DFT results

crystal & case & method & remark & result \\
\hline
near-interface H interstitial in SiO$_{2}$/Ge(001) & on the a-SiO$_{2}$ side, 1.0 Å from interface 2, bonds: 1 O at charge +1, 1 Ge at charge -1 & DFT-HSE06 & one site in one model; the H stays a proton, with its electrons on the stack's own atoms; this method missed its lab check & isotropic part of the 73Ge hyperfine tensor at the atom with the largest spin, charge state 0 -357.1 MHz \\
oxygen vacancy near the interface of germanium (001) with HfO$_{2}$ & 0.2 Å into the amorphous HfO2 from interface 2, the lower (001) face of Ge against HfO2, at a site bonded to 2 Ge + 1 Hf & DFT-HSE06 & one site in one model; the carrier is trapped on other atoms nearby; this method missed its lab check & isotropic part of the 73Ge hyperfine tensor at the atom with the largest spin, charge state +1 -224.5 MHz \\